Simulation summary

| formula | system | method | remark | result |
|---|---|---|---|---|
| 3-layer stack of BN in Ab Bc Ab stacking | sites lettered from the bottom, anions in capitals | r2SCAN+rVV10 | - | spacing between the facing atomic planes of layers 1 and 2 (from the bottom) 3.280 Å; spacing between the facing atomic planes of layers 2 and 3 (from the bottom) 3.280 Å |
| 4-layer-thick MoS₂ film with an AbA/CaC/AbA/BaB layer sequence | sites lettered from the bottom, anions in capitals | rev-vdW-DF2 | not checked against measurements | spacing between the facing atomic planes of layers 1 and 2 (from the bottom) 3.019 Å; spacing between the facing atomic planes of layers 2 and 3 (from the bottom) 3.018 Å; spacing between the facing atomic planes of layers 3 and 4 (from the bottom) 3.041 Å |
| a 5-layer stack of WSe2 in AbA BcB CbC BcB CaC stacking | sites lettered from the bottom, anions in capitals | optB86b-vdW | not checked against measurements | spacing between the facing atomic planes of layers 1 and 2 (from the bottom) 3.198 Å; spacing between the facing atomic planes of layers 2 and 3 (from the bottom) 3.188 Å; spacing between the facing atomic planes of layers 3 and 4 (from the bottom) 3.189 Å; spacing between the facing atomic planes of layers 4 and 5 (from the bottom) 3.200 Å |